Computed values

Compound; System; Functional; Remark; Result
amorphous SiO2 surface with an OH density of 4.1 nm⁻²; "reaction O-H* + Hf(OiPr)4 → O-Hf(OiPr)3* + iPrOH (Hf(OiPr)4 = tetraisopropoxohafnium) at a full inhibitor layer of (dimethylamino)trimethylsilane (bound by SiMe3(NMe2) + H* → SiC3H9* + C2H7N; 2.8 per nm²), less one molecule per cell,, 1.45 nm² supercell"; ωB97M-V//r2SCAN+rVV10; "not checked against measurements; one patch of a glass that a learned potential made; the slab has a lower form"; "E(adsorbed products) − E(separated reactants) -1.67 eV; overall energy change of reaction from isolated reactants to isolated products -0.56 eV"
Ir(PF3)4* dissociation into Ir(PF3)3* and PF3* on the Al/Ir-terminated IrAl(110) surface; -; RPBE//rev-vdW-DF2; this method puts whole depositions too far uphill; Δ_rE for separately adsorbed species -2.62 eV
hydroxylated m-ZrO2(-111) with 4.5 bridging OH/nm²; reaction O-H* + Mo(PhEt)2 → O-Mo(PhEt)(PhEt·H)* (Mo(PhEt)2 = bis(ethylbenzene)molybdenum), 1.33 nm² supercell; optB88-vdW//r2SCAN+rVV10; not checked against measurements; E(adsorbed products) − E(separated reactants) -0.76 eV
fragmentation of Ti(CH3C(CH2)CH3)Cl3 into TiCl3 and CH3C(CH2)CH3 (all adsorbed) on the aluminum-terminated (110) facet of Al3Ti; -; r2SCAN+rVV10//rev-vdW-DF2; "this method puts whole depositions too far uphill; may include the slab's own magnetism"; Δ_rE for separately adsorbed species 0.10 eV
conversion of adsorbed Al(C2H5)3F and adsorbed TaF4 into adsorbed Al(C2H5)2F and adsorbed Ta(C2H5)F4 on Al-terminated Al3Ta(110); -; RPBE//rev-vdW-DF2; this method puts whole depositions too far uphill; Δ_rE for separately adsorbed species 0.09 eV
surface reaction C5H5* → cyclo[CCHCHCHCH]* + H* over Ru(10-15); -; optB88-vdW//rev-vdW-DF2; not checked against measurements; Δ_rE for separately adsorbed species -0.20 eV
reaction CHCHCHC* + O* → CCHCHC* + OH* on the Rh(211) surface; -; optB88-vdW//rev-vdW-DF2; not checked against measurements; Δ_rE for separately adsorbed species -0.12 eV
bare TiN(100) surface; "reaction [C2H6N]* + Ru(chd)(CO)3 → [C2H6N]Ru(chd)(CO)2* + CO (Ru(chd)(CO)3 = tricarbonyl(1,3-cyclohexadiene)ruthenium) at a full inhibitor layer of bis(dimethylamino)dimethylsilane (bound by SiMe2(NMe2)2 → SiC4H12N* + C2H6N*; 1.1 per nm²), 1.78 nm² supercell"; rev-vdW-DF2//r2SCAN+rVV10; "not checked against measurements; its electronic state is in doubt"; "E(adsorbed products) − E(separated reactants) 0.69 eV; overall energy change of reaction from isolated reactants to isolated products 0.80 eV"
reaction cyclo[CH(SiH)CHCHCHCH]* → cyclo[CH(Si)CHCHCHCH]* + H* on Si-terminated CoSi2(111); -; rev-vdW-DF2; not checked against measurements; Δ_rE for separately adsorbed species -0.17 eV
Si0.5Ge0.5(100)-(2×1), with one Cl on each dimer atom; "etch step (*Ge)(*Si)SiCl2 → the surface without it + SiCl2(g) (SiCl2 leaving; once the site has reacted with 1 HCl), 1.22 nm² surface cell"; rev-vdW-DF2//r2SCAN+rVV10; "r2SCAN+rVV10 missed its lab check on desorption; includes the strain of a crowded layer; one random arrangement of the alloy"; reaction energy including product desorption 2.28 eV
porous organosilicate glass (SiCOH) with two methyl groups to three Si (modelled as Si27C18O45H54); reaction Si-O + HBr → Si-Br + H-O of one molecule with one Si-O bond, lowest found in a search over such bonds; PBE0-D3(BJ) on r2SCAN+rVV10 geometries; "the same calculation in r2SCAN+rVV10 missed its lab check on reaction energies; the glass is a bond-switching model"; overall reaction energy from the free gas molecule and guest-free glass to the product (negative if downhill) -0.26 eV
Langmuir–Hinshelwood reaction between C6H6* and O* giving cyclo[CCHCHCHCHCH]* and OH* on W(110); -; rev-vdW-DF2; not checked against measurements; Δ_rE for separately adsorbed species 1.24 eV